Calculations on La2Pt3NiIn2 (space group P3m1) with DFT (PBEsol) (remark: without LO-TO splitting) yield a highest-frequency Γ mode without LO–TO splitting of 174 cm⁻¹.
With DFT (PBEsol), we obtain for the neutral Ba vacancy (V$_{Ba}$) in tetragonal barium gold oxide BaAu$_2$O$_2$ (space group I4$_1$/amd) (30-atom cell, chemical potentials of the pure elements) a formation enthalpy of 5.77 eV.